SevenNet-l3i5 (machine-learned potential) gives W₂VNb (space group No. 12) a transverse wave speed cT in a polycrystalline solid of 2.039 km s⁻¹ and a Debye temperature derived from elastic moduli of 273.1 K.
rigid-ion Morse (force field) predicts that SnZrSrBaO₆ (space group No. 129) has a transverse wave speed cT in a polycrystalline solid of 3.900 km s⁻¹ and a Debye temperature derived from elastic moduli of 533.5 K.